zirconium platinum selenide ZrPt2Se6 (C2/m), +2.4% (001) biaxial strain, out-of-plane dimension fixed by PBEsol0 → theoretical energy band gap 1.61 eV
CuNCO (P21/m), under biaxial strain of +1.5% in the (001) plane by GW (G0W0@HSE06) → theoretical energy band gap 5.29 eV
lutetium tantalum oxide LuTaO4 (I41/amd) by HSE06 hybrid DFT → theoretical energy band gap 5.95 eV
lanthanum copper nitride La2CuN3 (Immm), under biaxial strain of +2.4% in the (100) plane by HSE06 hybrid DFT → theoretical energy band gap 0.00 eV
SnPSe (Pnna), under biaxial strain of -1% in the (001) plane by HSE06 hybrid DFT → theoretical energy band gap 2.01 eV
barium tin hafnium oxide BaSnHf2O6 (Pmm2) by GW (G0W0@PBE) → theoretical energy band gap 4.66 eV
magnesium tin antimonide MgSn2Sb2 (R-3m) by HSE06 hybrid DFT → theoretical energy band gap 0.00 eV
ordered Cs2AuAs0.5P0.5 (Amm2) by DFT (PBEsol) → theoretical energy band gap 0.71 eV
Al2SSe2 (I41md) by TM → theoretical energy band gap 2.65 eV
GaAlSe2 (P-6m2), -1% biaxial strain in the (0001) plane by DFT-LDA → theoretical energy band gap 1.25 eV
Zr3Pd4In2 (P-3m1), at 6 GPa by r2SCAN meta-GGA → theoretical energy band gap 0.00 eV
BaPbNCl (Pmm2) by rVV10 → theoretical energy band gap 0.00 eV